Compound  Space group  Method  Mean distance from Lu to its 4 nearest neighbours [Å]
NbLuLa$_{2}$O$_{7}$  Ama2  DFT-HSE06  2.244